{"formula": "cubic BN (F-43m) with Se on 3.12% of the N sites (2.7×10²¹ cm⁻³)", "case": "periodic array of neutral dopants, at the undoped r2SCAN lattice, no spin-orbit coupling", "xc": "LAK on r2SCAN geometries", "remark": "not checked against measurements", "v_doped/v_undoped (band velocity at the Fermi surface, supercell folding corrected)": 0.98, "retained spectral weight (unfolded band, Fermi surface) [%]": 83, "Se-projected weight of the band at E_F [%]": 6.7, "percentage contribution of the replaced atom to the undoped band at the Fermi level [%]": 1.2}
{"formula": "crystalline GaAlAs2 (P-4m2) with 6.8×10²⁰ cm⁻³ of Cd impurities at 6.25% Ga-site occupancy", "case": "neutral dopants arranged periodically in an ordered alloy, fixed undoped r2SCAN cell, without spin-orbit interaction", "xc": "LAK on r2SCAN geometries", "remark": "not checked against measurements", "v_doped/v_undoped (band velocity at the Fermi surface, supercell folding corrected)": 0.93, "retained spectral weight (unfolded band, Fermi surface) [%]": 83, "Cd-projected weight of the band at E_F [%]": 4.8, "percentage contribution of the replaced atom to the undoped band at the Fermi level [%]": 0.9}
{"formula": "cubic SrTiO3:Nb (Pm-3m) with Nb_Ti on 3.7% of Ti sites, 6.2×10²⁰ cm⁻³", "case": "neutral dopants arranged periodically, fixed undoped r2SCAN cell, without spin-orbit interaction", "xc": "LAK on r2SCAN geometries", "remark": "not checked against measurements; forms that distort the whole host were lower", "v_doped/v_undoped (band velocity at the Fermi surface, supercell folding corrected)": 1.02, "retained spectral weight (unfolded band, Fermi surface) [%]": 94, "Nb-projected weight of the band at E_F [%]": 4.2, "percentage contribution of the replaced atom to the undoped band at the Fermi level [%]": 3.6}
{"formula": "F-43m phase of GaSb with S-for-Sb substitution at 6.25% of the Sb positions (doping level 1.1×10²¹ cm⁻³)", "case": "ordered neutral dopants, r2SCAN+rVV10 lattice parameters of the pristine host, spin-orbit coupling neglected", "xc": "TASK on r2SCAN geometries", "remark": "not checked against measurements; the band is ill-defined at some k-points; the mass is rough, as the band is strongly mixed", "v_doped/v_undoped (band velocity at the Fermi surface, supercell folding corrected)": 0.89}
{"formula": "crystalline Si3Ge (P-4m2) with 3.8×10²⁰ cm⁻³ of Pb impurities at 1.04% Si-site occupancy", "case": "ordered alloy, periodic neutral dopants, site beside 2 Si and 2 Ge, undoped r2SCAN lattice, site symmetry mm2, no SOC", "xc": "LAK on r2SCAN geometries", "remark": "not checked against measurements; another form is close in energy, and other methods may prefer it", "CB group velocity divided by that of the pristine host, corrected for supercell folding and taken at the level one electron per impurity atom would reach": 0.99, "unfolded conduction-band spectral weight at the Fermi level expected for one electron per dopant [%]": 98, "Pb-projected weight of the conduction band at the E_F expected for one electron per dopant [%]": 0.7, "host CB weight on the substitution site before doping (at E_F for one electron per dopant) [%]": 0.7}
{"formula": "4H-SiC (P63mc) at a substitutional Al doping level of 3.8×10²⁰/cm³ (0.781% of C lattice sites)", "case": "ordered array of neutral impurities on quasi-cubic (k) sites, 4 nearest-neighbor Si, pure host's r2SCAN lattice, local symmetry 3m, spin-orbit coupling neglected", "xc": "r²SCAN", "remark": "not checked against measurements; another form is close in energy, and other methods may prefer it", "v_VB/v_VB,0 after unfolding, at the one-hole-per-dopant energy": 0.98, "retained unfolding weight (valence band, at the level for 1 hole per dopant) [%]": 84, "fraction of valence-band states on Al at the Fermi energy set by one hole per dopant [%]": 0.1, "replaced-atom fraction of the undoped host valence band at the level that one hole per dopant would reach [%]": 0.6}
{"formula": "F-43m phase of BAs with Si-for-As substitution at 6.25% of the As positions (doping level 2.3×10²¹ cm⁻³)", "case": "neutral dopants arranged periodically, fixed undoped r2SCAN cell, without spin-orbit interaction", "xc": "LAK on r2SCAN geometries", "remark": "not checked against measurements", "v_doped/v_undoped (band velocity at the Fermi surface, supercell folding corrected)": 0.98, "retained spectral weight (unfolded band, Fermi surface) [%]": 90, "Si-projected weight of the band at E_F [%]": 6.0, "percentage contribution of the replaced atom to the undoped band at the Fermi level [%]": 3.4}
{"formula": "2H-stacked WSe2 (P63/mmc) in which bromine substitutes for 2.08% of the selenium atoms (impurity density 6.7×10²⁰ cm⁻³)", "case": "periodically doped bulk layered solid, neutral dopants, cell held at the pristine r2SCAN+rVV10 size and shape, no spin-orbit interaction", "xc": "LAK on r2SCAN+rVV10 geometries", "remark": "not checked against measurements", "v_doped/v_undoped (band velocity at the Fermi surface, supercell folding corrected)": 0.90, "retained spectral weight (unfolded band, Fermi surface) [%]": 83, "Br-projected weight of the band at E_F [%]": 2.3, "percentage contribution of the replaced atom to the undoped band at the Fermi level [%]": 0.5}
{"formula": "InP (F-43m) with Sb on 1.56% of the P sites (3.1×10²⁰ cm⁻³)", "case": "periodic array of neutral dopants, at the undoped r2SCAN+rVV10 lattice, no spin-orbit coupling", "xc": "TASK on r2SCAN geometries", "remark": "not checked against measurements", "CB group velocity divided by that of the pristine host, corrected for supercell folding and taken at the level one electron per impurity atom would reach": 1, "unfolded conduction-band spectral weight at the Fermi level expected for one electron per dopant [%]": 98, "Sb-projected weight of the conduction band at the E_F expected for one electron per dopant [%]": 0.4, "host CB weight on the substitution site before doping (at E_F for one electron per dopant) [%]": 0.7}
{"formula": "GaAs (F-43m) with Pb on 1.56% of the Ga sites (3.4×10²⁰ cm⁻³)", "case": "periodic array of neutral dopants, at the undoped r2SCAN lattice, no spin-orbit coupling", "xc": "TASK on r2SCAN geometries", "remark": "not checked against measurements", "CB group velocity divided by that of the pristine host, corrected for supercell folding and taken at the level one electron per impurity atom would reach": 0.98, "unfolded conduction-band spectral weight at the Fermi level expected for one electron per dopant [%]": 87, "Pb-projected weight of the conduction band at the E_F expected for one electron per dopant [%]": 0.5, "host CB weight on the substitution site before doping (at E_F for one electron per dopant) [%]": 1.0}
{"formula": "tetragonal SnO2 (P42/mnm) with 4.17% of the Sn atoms replaced by V (1.1×10²¹ cm⁻³)", "case": "neutral dopants arranged periodically, fixed undoped r2SCAN cell, without spin-orbit interaction", "xc": "LAK on r2SCAN geometries", "remark": "not checked against measurements", "CB group velocity divided by that of the pristine host, corrected for supercell folding and taken at the level one electron per impurity atom would reach": 0.88, "unfolded conduction-band spectral weight at the Fermi level expected for one electron per dopant [%]": 91, "V-projected weight of the conduction band at the E_F expected for one electron per dopant [%]": 2.8, "host CB weight on the substitution site before doping (at E_F for one electron per dopant) [%]": 2.3}
{"formula": "cubic SrTiO3 (Pm-3m) with Sb on 12.5% of the Ti sites (2.1×10²¹ cm⁻³)", "case": "periodic array of neutral dopants, at the undoped r2SCAN lattice, no spin-orbit coupling", "xc": "HSE06 on r2SCAN geometries", "remark": "not checked against measurements; forms that distort the whole host were lower", "v_doped/v_undoped (band velocity at the Fermi surface, supercell folding corrected)": 0.93, "retained spectral weight (unfolded band, Fermi surface) [%]": 90, "Sb-projected weight of the band at E_F [%]": 0.6, "percentage contribution of the replaced atom to the undoped band at the Fermi level [%]": 12}
{"formula": "Ge-substituted GaSb (F-43m, 1.56% Ge occupancy on the Sb site, 2.7×10²⁰ cm⁻³)", "case": "ordered neutral dopants, r2SCAN+rVV10 lattice parameters of the pristine host, spin-orbit coupling neglected", "xc": "r²SCAN", "remark": "not checked against measurements", "v_doped/v_undoped (band velocity at the Fermi surface, supercell folding corrected)": 0.99, "retained spectral weight (unfolded band, Fermi surface) [%]": 99, "Ge-projected weight of the band at E_F [%]": 1.3, "percentage contribution of the replaced atom to the undoped band at the Fermi level [%]": 1.2}
{"formula": "CdS:Cl (wurtzite, P6₃mc) with Cl replacing 1.39% of the S atoms (2.8×10²⁰ cm⁻³)", "case": "ordered neutral dopants, r2SCAN+rVV10 lattice parameters of the pristine host, spin-orbit coupling neglected", "xc": "LAK on r2SCAN geometries", "remark": "not checked against measurements", "v_doped/v_undoped (band velocity at the Fermi surface, supercell folding corrected)": 0.99, "retained spectral weight (unfolded band, Fermi surface) [%]": 98, "Cl-projected weight of the band at E_F [%]": 0.8, "percentage contribution of the replaced atom to the undoped band at the Fermi level [%]": 0.7}
{"formula": "α-Ga2O3 (R-3c) containing 1.3×10²¹ cm⁻³ substitutional Sb on Ga sites (3.12% site fraction)", "case": "neutral dopants arranged periodically, fixed undoped r2SCAN cell, without spin-orbit interaction", "xc": "HSE06 on r2SCAN geometries", "remark": "not checked against measurements", "CB group velocity divided by that of the pristine host, corrected for supercell folding and taken at the level one electron per impurity atom would reach": 0.94, "unfolded conduction-band spectral weight at the Fermi level expected for one electron per dopant [%]": 87, "Sb-projected weight of the conduction band at the E_F expected for one electron per dopant [%]": 2.4, "host CB weight on the substitution site before doping (at E_F for one electron per dopant) [%]": 1.6}
{"formula": "Br-substituted InGaZnO4 (R3m, 6.25% of the O sublattice, 3.1×10²¹ cm⁻³)", "case": "Ga–Zn layer-segregated crystal, periodically repeated neutral dopant, 3m-symmetric site next to 1 Ga and 3 Zn, fixed undoped r2SCAN cell, no spin–orbit coupling", "xc": "LAK on r2SCAN geometries", "remark": "not checked against measurements; the structure may be peculiar to so small a cell; the mass is rough, as the band is strongly mixed", "v_doped/v_undoped (band velocity at the Fermi surface, supercell folding corrected)": 0.93}
{"formula": "3C-SiC (F-43m) at a substitutional Tl doping level of 7.6×10²⁰/cm³ (1.56% of C sites)", "case": "neutral dopants arranged periodically, fixed undoped r2SCAN cell, without spin-orbit interaction", "xc": "LAK on r2SCAN geometries", "remark": "not checked against measurements", "v_VB/v_VB,0 after unfolding, at the one-hole-per-dopant energy": 0.88, "retained unfolding weight (valence band, at the level for 1 hole per dopant) [%]": 82, "fraction of valence-band states on Tl at the Fermi energy set by one hole per dopant [%]": 0.5, "replaced-atom fraction of the undoped host valence band at the level that one hole per dopant would reach [%]": 1.1}
{"formula": "2H-stacked MoS2 (P63/mmc) in which selenium substitutes for 2.08% of the sulfur atoms (impurity density 7.7×10²⁰ cm⁻³)", "case": "periodically doped bulk layered solid, neutral dopants, cell held at the pristine r2SCAN+rVV10 size and shape, no spin-orbit interaction", "xc": "HSE06 on r2SCAN+rVV10 geometries", "remark": "not checked against measurements", "CB group velocity divided by that of the pristine host, corrected for supercell folding and taken at the level one electron per impurity atom would reach": 1.01, "unfolded conduction-band spectral weight at the Fermi level expected for one electron per dopant [%]": 98, "Se-projected weight of the conduction band at the E_F expected for one electron per dopant [%]": 0.7, "host CB weight on the substitution site before doping (at E_F for one electron per dopant) [%]": 0.6}
{"formula": "Fd-3m diamond containing 2.8×10²¹ cm⁻³ of substitutional Sb (1.56% of all C sites)", "case": "neutral dopants arranged periodically, fixed undoped r2SCAN cell, without spin-orbit interaction", "xc": "HSE06 on r2SCAN geometries", "remark": "not checked against measurements", "v_doped/v_undoped (band velocity at the Fermi surface, supercell folding corrected)": 0.98, "retained spectral weight (unfolded band, Fermi surface) [%]": 81, "Sb-projected weight of the band at E_F [%]": 12, "percentage contribution of the replaced atom to the undoped band at the Fermi level [%]": 1.6}
{"formula": "GaAlAs2 (P-4m2) with Be on 12.5% of the Ga sites (1.4×10²¹ cm⁻³)", "case": "ordered alloy, periodic array of neutral dopants, at the undoped r2SCAN lattice, no spin-orbit coupling", "xc": "r²SCAN", "remark": "not checked against measurements", "v_doped/v_undoped (band velocity at the Fermi surface, supercell folding corrected)": 0.98, "retained spectral weight (unfolded band, Fermi surface) [%]": 97, "Be-projected weight of the band at E_F [%]": 1.7, "percentage contribution of the replaced atom to the undoped band at the Fermi level [%]": 1.9}
{"formula": "Ia-3 In2O3 with 9.5×10²⁰ I atoms/cm³ occupying 2.08% of the O positions", "case": "neutral dopants arranged periodically, fixed undoped r2SCAN cell, without spin-orbit interaction", "xc": "r²SCAN", "remark": "not checked against measurements", "v_doped/v_undoped (band velocity at the Fermi surface, supercell folding corrected)": 0.99, "retained spectral weight (unfolded band, Fermi surface) [%]": 94, "I-projected weight of the band at E_F [%]": 1.5, "percentage contribution of the replaced atom to the undoped band at the Fermi level [%]": 0.9}
{"formula": "F-43m phase of BP with Be-for-B substitution at 6.25% of the B positions (doping level 2.7×10²¹ cm⁻³)", "case": "neutral dopants arranged periodically, fixed undoped r2SCAN cell, without spin-orbit interaction", "xc": "TASK on r2SCAN geometries", "remark": "not checked against measurements", "v_doped/v_undoped (band velocity at the Fermi surface, supercell folding corrected)": 0.98, "retained spectral weight (unfolded band, Fermi surface) [%]": 83, "Be-projected weight of the band at E_F [%]": 5.4, "percentage contribution of the replaced atom to the undoped band at the Fermi level [%]": 2.6}
{"formula": "Sb-doped MgZnO2 (Pmc2₁) with 3.12% of the Mg sites replaced by Sb (6.6×10²⁰ cm⁻³)", "case": "neutral dopants arranged periodically in an ordered alloy, fixed undoped r2SCAN cell, without spin-orbit interaction", "xc": "TASK on r2SCAN geometries", "remark": "not checked against measurements; the mass is rough, as the band is strongly mixed", "v_doped/v_undoped (band velocity at the Fermi surface, supercell folding corrected)": 0.71}
{"formula": "anatase TiO2:H (I41/amd) with H_O on 1.56% of O sites, 9.1×10²⁰ cm⁻³", "case": "neutral dopants arranged periodically, fixed undoped r2SCAN cell, without spin-orbit interaction", "xc": "r²SCAN", "remark": "not checked against measurements", "v_doped/v_undoped (band velocity at the Fermi surface, supercell folding corrected)": 0.93, "retained spectral weight (unfolded band, Fermi surface) [%]": 96, "H-projected weight of the band at E_F [%]": 0.0, "percentage contribution of the replaced atom to the undoped band at the Fermi level [%]": 0.1}
{"formula": "2H-stacked WSe2 (P63/mmc) in which molybdenum substitutes for 4.17% of the tungsten atoms (impurity density 6.7×10²⁰ cm⁻³)", "case": "periodically doped bulk layered solid, neutral dopants, cell held at the pristine r2SCAN+rVV10 size and shape, no spin-orbit interaction", "xc": "TASK on r2SCAN+rVV10 geometries", "remark": "not checked against measurements", "CB group velocity divided by that of the pristine host, corrected for supercell folding and taken at the level one electron per impurity atom would reach": 0.96, "unfolded conduction-band spectral weight at the Fermi level expected for one electron per dopant [%]": 94, "Mo-projected weight of the conduction band at the E_F expected for one electron per dopant [%]": 10, "host CB weight on the substitution site before doping (at E_F for one electron per dopant) [%]": 3.2}
{"formula": "Ga-substituted ZnTe (F-43m, 1.56% Ga occupancy on the Zn site, 2.8×10²⁰ cm⁻³)", "case": "ordered neutral dopants, r2SCAN+rVV10 lattice parameters of the pristine host, spin-orbit coupling neglected", "xc": "LAK on r2SCAN geometries", "remark": "not checked against measurements", "CB group velocity divided by that of the pristine host, corrected for supercell folding and taken at the level one electron per impurity atom would reach": 0.98, "unfolded conduction-band spectral weight at the Fermi level expected for one electron per dopant [%]": 91, "Ga-projected weight of the conduction band at the E_F expected for one electron per dopant [%]": 0.4, "host CB weight on the substitution site before doping (at E_F for one electron per dopant) [%]": 0.8}
{"formula": "Sc-substituted InSb (F-43m, 3.12% Sc occupancy on the In site, 4.5×10²⁰ cm⁻³)", "case": "ordered neutral dopants, r2SCAN+rVV10 lattice parameters of the pristine host, spin-orbit coupling neglected", "xc": "LAK on r2SCAN geometries", "remark": "not checked against measurements", "CB group velocity divided by that of the pristine host, corrected for supercell folding and taken at the level one electron per impurity atom would reach": 0.88, "unfolded conduction-band spectral weight at the Fermi level expected for one electron per dopant [%]": 91, "Sc-projected weight of the conduction band at the E_F expected for one electron per dopant [%]": 9.0, "host CB weight on the substitution site before doping (at E_F for one electron per dopant) [%]": 1.6}
{"formula": "F-43m phase of BAs with Te-for-As substitution at 6.25% of the As positions (doping level 2.3×10²¹ cm⁻³)", "case": "neutral dopants arranged periodically, fixed undoped r2SCAN cell, without spin-orbit interaction", "xc": "r²SCAN", "remark": "not checked against measurements", "v_doped/v_undoped (band velocity at the Fermi surface, supercell folding corrected)": 0.99, "retained spectral weight (unfolded band, Fermi surface) [%]": 98, "Te-projected weight of the band at E_F [%]": 9.7, "percentage contribution of the replaced atom to the undoped band at the Fermi level [%]": 3.4}
{"formula": "4H-SiC (P63mc) doped with lead to 3.0×10²¹ cm⁻³ (6.25% of the silicon sites)", "case": "periodic neutral impurity centers of 3m symmetry, hexagonal site with a first shell of 4 C, pristine r2SCAN lattice vectors, non-SOC calculation", "xc": "TASK on r2SCAN geometries", "remark": "not checked against measurements; another form is close in energy, and other methods may prefer it", "CB group velocity divided by that of the pristine host, corrected for supercell folding and taken at the level one electron per impurity atom would reach": 0.93, "unfolded conduction-band spectral weight at the Fermi level expected for one electron per dopant [%]": 82, "Pb-projected weight of the conduction band at the E_F expected for one electron per dopant [%]": 3.6, "host CB weight on the substitution site before doping (at E_F for one electron per dopant) [%]": 4.6}
{"formula": "rutile GeO2 (P42/mnm) doped with Cl on 3.12% of the O sites (2.2×10²¹ cm⁻³)", "case": "neutral dopants arranged periodically, fixed undoped r2SCAN cell, without spin-orbit interaction", "xc": "r²SCAN", "remark": "not checked against measurements", "v_doped/v_undoped (band velocity at the Fermi surface, supercell folding corrected)": 0.92, "retained spectral weight (unfolded band, Fermi surface) [%]": 93, "Cl-projected weight of the band at E_F [%]": 2.9, "percentage contribution of the replaced atom to the undoped band at the Fermi level [%]": 1.5}
{"formula": "Sc-substituted InGaZnO4 (R3m, 11.1% of the Zn sublattice, 1.4×10²¹ cm⁻³)", "case": "gallium and zinc occupying different crystal layers, neutral dopant superlattice, r2SCAN cell parameters of the undoped host, SOC excluded", "xc": "HSE06 on r2SCAN geometries", "remark": "not checked against measurements", "v_doped/v_undoped (band velocity at the Fermi surface, supercell folding corrected)": 1.02, "retained spectral weight (unfolded band, Fermi surface) [%]": 99, "Sc-projected weight of the band at E_F [%]": 0.7, "percentage contribution of the replaced atom to the undoped band at the Fermi level [%]": 0.9}
{"formula": "F-43m phase of AlSb with Ge-for-Sb substitution at 6.25% of the Sb positions (doping level 1.1×10²¹ cm⁻³)", "case": "ordered neutral dopants, r2SCAN+rVV10 lattice parameters of the pristine host, spin-orbit coupling neglected", "xc": "HSE06 on r2SCAN geometries", "remark": "not checked against measurements", "v_doped/v_undoped (band velocity at the Fermi surface, supercell folding corrected)": 1.01, "retained spectral weight (unfolded band, Fermi surface) [%]": 95, "Ge-projected weight of the band at E_F [%]": 6.8, "percentage contribution of the replaced atom to the undoped band at the Fermi level [%]": 5.4}